First-principles data

| Formula | Space group | Method | Formation energy [eV per atom] |
|---|---|---|---|
| Mg1 O8 Ru2 | P1, #1 | r2SCAN+rVV10 | -1.05 |